First-principles data

compound; space group; theory; theoretical density [g cm⁻³]; avg. NN distance rNN [Å]; a-axis lattice constant [Å]; lattice parameter c [Å]; average Ir-site bond length (12 nearest neighbors) [Å]
NiPtIr6; P-6m2, no. 187; DFT (PBEsol); 21.04; 2.675; 5.411; 4.380; 2.699